Task: estimate the LDA result for HfZrO [Cmmm] (remark: doubtful: it includes the strain energy of another functional's geometry).
Answer: ΔE_mix vs. P42/mnm Zr₂O and P42/mnm Hf₂O 0.415 meV per atom